Calculated properties

compound & symmetry & case & method & remark & result \\
\hline
L12 Fe₃Ni & - & (111)-oriented surface, 4.0 Å thin film & optB86b-vdW & - & net moment 2.22 μB per atom \\
K2NaInBr4 & P2/m & Pb substituting for In, 1 in 4 & DFT (r2SCAN) & - & substitution energy 1.06 eV \\
La₅Cu₂Bi & I4/mcm & calcium-for-lanthanum substitution (12-fold site), 1 out of 20 & PET-OMAD-S (machine-learned potential) & doubtful: the cells may differ in a second way, such as a distortion that only some of them made, so their differences needn't come from the stated change & substitution energy -0.01 eV \\
Nb5V & C2/m & Ta substituting for Nb (site 3 of 3), 1 in 20 & PET-OMAD-S (machine-learned potential) & - & substitution energy 0.00 eV \\